Computed values

a-Ge<sub>31</sub>Sb<sub>29</sub>Te<sub>15</sub>S<sub>25</sub> was studied in r²SCAN (remark: a learned potential made the glass), where its ε<sub>s</sub> equals 24.2. Within r²SCAN with HSE06's shift, amorphous Si70B16Al14 oxynitride with 61% N (remark: a learned potential made the glass) is found to have a calculated Tauc optical gap of 5.03 eV and an index of refraction (n) for 633 nm light of 1.826. Within r²SCAN with HSE06's shift, a-Ge<sub>29</sub>Se<sub>46</sub>S<sub>25</sub> (remark: a learned potential made the glass) is found to have an index of refraction (n) for 1550 nm light of 2.278. amorphous 46.5SnO<sub>2</sub>·17In<sub>2</sub>O<sub>3</sub>·27.7SiO<sub>2</sub>·8.8Ga<sub>2</sub>O<sub>3</sub> was studied in r²SCAN+rVV10 (remark: a learned potential made the glass), where its density ρ equals 5.549 g cm⁻³, its Young's modulus equals 108 GPa, its avg. CN of cations equals 5.21, its mean bond length equals 1.995 Å and its per-atom formation energy equals -2.06 eV/atom. Within r²SCAN+rVV10, a-Si<sub>34</sub>B<sub>7</sub>N<sub>9</sub>H<sub>50</sub> (mass density 1.886 g cm⁻³) (remark: a learned potential made the glass) is found to have a Young's modulus of 60.4 GPa, a mean bond length of 2.039 Å, a per-atom formation energy of -0.0573 eV/atom and a calculated pressure of 4.9 GPa. Within r²SCAN, amorphous Hf51La23Si21Ta5 oxide (remark: a learned potential made the glass) is found to have an ε<sub>s</sub> of 15.1. amorphous 96.4ZrO<sub>2</sub>·3.6La<sub>2</sub>O<sub>3</sub> was studied in r²SCAN (remark: a learned potential made the glass), where its ε<sub>s</sub> equals 22.9. Within r²SCAN with HSE06's shift, amorphous Ti73Ge18Ta9 oxide (remark: a learned potential made the glass) is found to have a calculated Tauc optical gap of 4.12 eV and an index of refraction (n) for 633 nm light of 2.261. Within r²SCAN+rVV10, amorphous 90La<sub>2</sub>O<sub>3</sub>·10Al<sub>2</sub>O<sub>3</sub> (remark: a learned potential made the glass) is found to have a density ρ of 5.970 g cm⁻³, a Young's modulus of 79.2 GPa, an avg. CN of cations of 6.04, a mean bond length of 2.406 Å and a per-atom formation energy of -3.62 eV/atom. Within r²SCAN with HSE06's shift, amorphous 60TiO<sub>2</sub>·25SiO<sub>2</sub>·15ZrO<sub>2</sub> (remark: a learned potential made the glass) is found to have a calculated Tauc optical gap of 4.28 eV and an index of refraction (n) for 633 nm light of 2.104. Within r²SCAN, amorphous Al52La20Si20Hf8 oxide (remark: a learned potential made the glass) is found to have an ε<sub>s</sub> of 10.6. Within r²SCAN with HSE06's shift, amorphous Hf oxynitride with 8% N (remark: a learned potential made the glass) is found to have a calculated Tauc optical gap of 4.51 eV and an index of refraction (n) for 633 nm light of 2.166.